First-principles data

HSE06 run on an O vacancy with added OH near the interface of Si4O5N2 on Si(001), 0.3 Å into the amorphous Si4O5N2 from interface 1 (remark: one site in one model; its depth differs with its charge) finished: net spin moment (charge state -1) = 0.00 μB
HSE06 run on interstitial H atom close to the interface of HfO2/SiO2 with Si0.75Ge0.25(001) pseudomorphically strained to Si, 0.6 Å into the Si0.75Ge0.25 from interface 1, the upper (001) face of Si0.75Ge0.25 against SiO2, bonded to 2 Si at charge +1, bonded to 1 Si at charge -1 (remark: one site in one model) finished: net spin moment (charge state 0) = 1 μB, length of the H atom's shortest bond, to Si (charge state 0) = 1.498 Å, intrinsic atomic orbital (IAO) charge of the H atom (charge state 0) = -0.16 e, largest Hirshfeld spin of one atom, on Si (charge state 0) = 0.43 μB
HSE06 run on N dangling bond (backed by two Si) with S in place of the N near the interface of nitrided SiO2 on Si(110), d_int = 0.2 Å (in Si, from interface #2) (remark: one site in one model) finished: net spin moment (charge state 0) = 0.00 μB, length of the S atom's shortest bond, to Si (charge state 0) = 2.088 Å, intrinsic atomic orbital (IAO) charge of the S atom (charge state 0) = -0.39 e
HSE06 run on H interstitial close to the Si(111)/Si3N4 interface, amorphous Si3N4 layer, 5.4 Å away from interface 1, bonded to 1 nitrogen when the charge is +1 and to 1 silicon when it is -1 (remark: one site in one model; its depth differs with its charge) finished: net spin moment (charge state -1) = 0.00 μB, length of the H atom's shortest bond, to Si (charge state -1) = 1.574 Å, intrinsic atomic orbital (IAO) charge of the H atom (charge state -1) = -0.27 e
HSE06 run on S on N's site with added H near the interface of Si3N4 on the polar faces of GaN, 3.9 Å from the Si3N4/Ga-face GaN(0001) interface (interface 1), on the GaN side (remark: one site in one model) finished: net spin moment (charge state 0) = 0.00 μB
HSE06 run on N on O's site with added H near the interface of amorphous Al2O3 on ZnO(11-20), depth in ZnO = 2.3 Å, relative to interface 1 (remark: one site in one model; the passivant doesn't stay bonded at the defect) finished: net spin moment (charge state +3) = 1 μB, largest Hirshfeld spin of one atom, on N (charge state +3) = 0.64 μB
HSE06 run on H_i near the SiO2/GaN(1-100) interface, amorphous SiO2 layer, 4.6 Å away from interface 1, bonded to 1 oxygen when the charge is +1 and to 1 silicon when it is -1 (remark: one site in one model; its depth differs with its charge) finished: net spin moment (charge state -1) = 0.00 μB, length of the H atom's shortest bond, to Si (charge state -1) = 1.483 Å, intrinsic atomic orbital (IAO) charge of the H atom (charge state -1) = -0.23 e
HSE06 run on substitutional Si on the C site near the SiO2/4H-SiC(1-100) interface, site coordinated to 4 Si in the 4H-SiC layer, at a distance of 5.6 Å from interface 1 (remark: one site in one model) finished: net spin moment (charge state +2) = 2 μB, length of the Si atom's shortest bond, to Si (charge state +2) = 2.170 Å, intrinsic atomic orbital (IAO) charge of the Si atom (charge state +2) = 0.02 e, largest Hirshfeld spin of one atom, on Si (charge state +2) = 0.44 μB
HSE06 run on O vacancy near the HfO2-on-Si(001) interface after F addition to the defect, a-HfO2 region, 1.1 Å from interface 1 (top face of Si(001) facing HfO2) (remark: one site in one model) finished: net spin moment (charge state 0) = 1 μB, length of the F atom's shortest bond, to Hf (charge state 0) = 2.105 Å, intrinsic atomic orbital (IAO) charge of the F atom (charge state 0) = -0.52 e, largest Hirshfeld spin of one atom, on Si (charge state 0) = 0.49 μB
HSE06 run on an As vacancy near the interface of HfO2 on Ga-terminated GaAs(001), 1.8 Å into the GaAs from interface 1, the upper cation-terminated (001) face of GaAs against HfO2, at a site bonded to 4 Ga (remark: one site in one model) finished: net spin moment (charge state 0) = 1 μB, shortest distance across the vacancy, Ga-Ga (charge state 0) = 2.72 Å, largest Hirshfeld spin of one atom, on Ga (charge state 0) = 0.34 μB
HSE06 run on O vacancy near the monoclinic-ZrO2(001)/amorphous-SiO2 interface, 6.2 Å from interface 2 in a-SiO2, coordinated by 2 Si (remark: one site in one model) finished: net spin moment (charge state 0) = 0.00 μB, shortest distance across the vacancy, Si-Si (charge state 0) = 2.43 Å
HSE06 run on N vacancy with added O near the interface of SiO2 on Si3N4 (model 2), in the amorphous Si3N4, 0.0 Å away from interface 1 (remark: one site in one model) finished: net spin moment (charge state +1) = 0.00 μB, length of the O atom's shortest bond, to Si (charge state +1) = 1.712 Å, intrinsic atomic orbital (IAO) charge of the O atom (charge state +1) = -0.86 e